When a freestanding (010)-oriented monoclinic ZrO2 (P21/c) thin film with a thickness of 6 cation layers (uncovered surfaces, 1×2 periodic cell) is calculated with r2SCAN+rVV10 (remark: not checked against measurements), the mean interplanar spacing of cation planes 1 and 2 over both film surfaces, indexed from each surface inwards is 2.410 Å, the mean interplanar spacing of cation planes 2 and 3 over both film surfaces, indexed from each surface inwards is 2.669 Å and the mean interplanar spacing of cation planes 3 and 4 over both film surfaces, indexed from each surface inwards is 2.598 Å.
We ran r2SCAN+rVV10 on a slab model of the tetragonal HfO2 (101) surface (P42/nmc, free-standing, 5 cation layers) (planes indexed in a 3.6 Å × 3.6 Å × 5.2 Å cell, no surface passivation, after in-plane cell relaxation, using pre-relaxation areas) (remark: not checked against measurements; the film left that phase as it relaxed, and what it became depends on the search) and found that its mean interplanar spacing of cation planes 1 and 2 over both film surfaces, indexed from each surface inwards is 3.490 Å and its mean interplanar spacing of cation planes 2 and 3 over both film surfaces, indexed from each surface inwards is 3.504 Å.
We ran r2SCAN+rVV10 on a free-standing (111) film of 8 cation layers cut from polar orthorhombic (Pca21) Hf0.5Zr0.5O2 (polar axis c, Hf and Zr in alternate planes, with 1 × (F⁻ added on the positive face and O replaced by F on the negative face) per 45 Å² cell) (remark: not checked against measurements) and found that its interlayer spacing between cation layers 1 and 2 (numbered from the positively polarized surface) is 2.954 Å, its interlayer spacing between cation layers 2 and 3 (numbered from the positively polarized surface) is 2.943 Å, its interlayer spacing between cation layers 3 and 4 (numbered from the positively polarized surface) is 2.946 Å, its interlayer spacing between cation layers 4 and 5 (numbered from the positively polarized surface) is 2.947 Å, its interlayer spacing between cation layers 5 and 6 (numbered from the positively polarized surface) is 2.947 Å and its interlayer spacing between cation layers 6 and 7 (numbered from the positively polarized surface) is 2.952 Å.
We ran r2SCAN+rVV10 on an unsupported 9-cation-layer slab model of the rutile (P42/mnm) TiO2 (001) surface (clean slab) (remark: not checked against measurements) and found that its mean interplanar spacing of cation planes 1 and 2 over both film surfaces, indexed from each surface inwards is 0.900 Å, its mean interplanar spacing of cation planes 2 and 3 over both film surfaces, indexed from each surface inwards is 1.917 Å, its mean interplanar spacing of cation planes 3 and 4 over both film surfaces, indexed from each surface inwards is 1.270 Å and its mean interplanar spacing of cation planes 4 and 5 over both film surfaces, indexed from each surface inwards is 1.561 Å.